Computed values

monoclinic wolframite-type CuO4W (space group P2/c) was studied in r2SCAN+U, where its calculated smallest direct band-gap energy Eg,dir equals 1.99 eV.